HSE06 run on diamond cubic Si (Fd-3m), interstitial C next to interstitial F, charge 0, spin 1/2, about Cs symmetry, nucleus: Si with 4 Si at 2.34 to 2.36 Å, 3.32 Å from the atom with the most spin, mean of 2 alike (remark: sensitive to the k-mesh) finished: net spin on the atom (in its Voronoi cell) = 0.031 electrons, net s spin on the atom (in its PAW sphere) = 0.003 electrons, net p spin on the atom (in its PAW sphere) = 0.012 electrons, net d spin on the atom (in its PAW sphere) = 0.001 electrons
r²SCAN on HSE06 geometries run on alpha-quartz SiO2 (P3221), Al on Si's site next to a vacancy of O, charge 0, spin 1/2, about C1 symmetry, nucleus: Si with 3 O at 1.60 to 1.61 Å, with the most spin (remark: this charge is never the stable one) finished: net spin on the atom (in its Voronoi cell) = 0.552 electrons